DFT results

compound & system & method & remark & energy above the AbBcBbA BaAcAaB stacking [meV per unit cell] & van der Waals gap (distance between facing atomic planes) [Å] & interlayer C-mode frequency (rigid-layer approximation) [1/cm] & interlayer breathing mode frequency in the rigid-layer approximation [1/cm] \\
\hline
bilayer of MoSiGeN4 (N-Ge-N-Mo-N-Si-N from the bottom) on MoSiGeN4 (N-Si-N-Mo-N-Ge-N from the bottom) in AbBcBbA CbBaBbC stacking & site order: bottom to top, uppercase = anion & rev-vdW-DF2 & not checked against measurements & 30.24 & 2.986 & 10.4 & 27.0 \\